{"formula": "Ca1 Cd2 Cs2 Te4", "sg": "#12", "xc": "r2SCAN+D3(BJ)-ATM", "lowest optical phonon at the zone centre (negative if imaginary) [cm⁻¹]": 41.43, "mean electronic relative permittivity": 5.380, "long-wavelength refractive index (mean over directions)": 2.320}